Simulation summary

With r²SCAN, we obtain for SnMoS2Se2 (P3m1) a N(E) within ~0.2 eV of E_F of 0.198 states/eV per atom.

Calculations on an isolated sheet of antimony sulfide (+1.5% in-plane biaxial strain) with PBE0@PBE yield a theoretical energy band gap of 2.3 eV.